First-principles data

According to DFT (r2SCAN), tetragonal Fe2Cu2Sr3O5S2 (I4/mmm) has a spacing between the uppermost valence band and the next one of like spin of 0.00 eV.